- Mg-Nb-Bi compound Mg₁₄NbBi (space group P6̄m2, hexagonal), V(Mg)[0] (next to 10 Mg and 2 Nb), 48-atom supercell, elemental reference states: vdW-DF2 (remark: doubtful: it includes the strain energy of another functional's geometry) ΔEf 0.98 eV
- MnPd3 (space group P63/mmc), neutral Mn vacancy, 24-atom cell, Mn-rich: DFT-HSE06 (remark: doubtful: it includes the strain energy of another functional's geometry) ΔEf 3.17 eV